Compound	Space group	Theory	Remark	Formation energy per atom [eV per atom]
Sc5InN6	C2/m	PBE	doubtful: it includes the strain energy of another functional's geometry	-1.51